DFT (r2SCAN) run on low-density amorphous InGaZnO4 (5.24 g/cm³), O atom (bonded to 1 In, 1 Ga and 2 Zn; to 2 In and 2 Zn without the defect; 2.26 Å from the defect) at an O vacancy (charge +2; the missing O was bonded to 2 Ga and 1 Zn; nearest metals Zn at 2.3 Å, Ga at 2.5 Å, Ga at 2.7 Å, In at 3.3 Å and Ga at 3.8 Å) (remark: such values missed their lab check; a learned potential made the glass; includes a lasting rearrangement of the glass) finished: ¹⁷O NMR quadrupolar coupling parameter C_Q = 2.18 MHz, quadrupolar asymmetry parameter η_Q = 0.52